Compound, Space group, Case, Theory, Result
Mg₆SeS₅, "C2/m, no. 12", -, "the study of doping limits (r2SCAN+rVV10, against HSE06's band edges)", n-type doping limit below the conduction-band bottom 0.02 eV; p-type doping limit above the valence-band top 0.15 eV; higher doping limit 0.15 eV
BaGe4O9, P321, Cr on Ge's site, "the study of a defect (r2SCAN, against HSE06's band edges)", "defect's formation energy in mid-gap, under the growth that favours it 0.67 eV"
roemerite (Fe₃(SO₄)₄·14H₂O), -, -, DFT-HSE06, calculated band gap 0.00 eV
Li4Ni3V3Sb2O16, C2/m, -, r2SCAN+U, bulk modulus 121 GPa
Pr₂Ni₅B₄, "C2/m, no. 12", "(001) surface, nonmagnetic calculation", RPBE, work function 2.55 eV
ScHf₅Si₄, "P4/m, no. 83", -, DFT-r2SCAN, density 9.64 g/cm³; energy above competing phases 26 meV/atom; cohesive energy 6.26 eV/atom; states at Fermi level 0.62 per eV per atom
Zr2Ni3, Fdd2, (101) surface, DFT-r2SCAN, adsorption energy of H by r2SCAN -0.87 eV
AgCuZnGeTe₄, "I-4, no. 82", -, DFT-HSE06, calculated least direct gap 0.35 eV